We ran r2SCAN+rVV10 on HfSeS (space group P2_1/m) and found that its elastic constant C46 is -3.3 GPa.

When Mo3Cr (space group Fm-3m) is calculated with r2SCAN, the Mo–Cr nearest-neighbor distance is 2.68 Å and the closest Mo–Mo contact distance is 2.68 Å.

When CsNaZnTe2 (space group C2/c) is calculated with r2SCAN+rVV10, the energy above the convex hull is 24 meV atom⁻¹, the crystal binding energy relative to isolated atoms is 2.68 eV/atom, the crystal density is 4.41 g/cm3 and the E_form (SOC) is -0.958 eV/atom.

We ran r2SCAN+SOC on Ca3TeSe2 (space group Immm) and found that its energy separation between the VBM and the split-off band is 0.60 eV, its spin-orbit-induced spin splitting in the valence band is 0.00 meV, its linear-in-k valence-band spin-splitting parameter is 0.00 eV Å, its conduction-electron spin splitting is 0.00 meV and its spin-splitting coefficient α for conduction electrons is 0.00 eV Å.